Compound  Method  Hirshfeld charge on the Mo in the product [e]  Hirshfeld charge on the Si in the product [e]
gas-phase addition Mo((CH3)3CN)2Cl2 + SiH2Cl2 → Mo(SiH2ClNC(CH3)3)((CH3)3CN)Cl3  ωB97X-D3(BJ)  0.72  0.37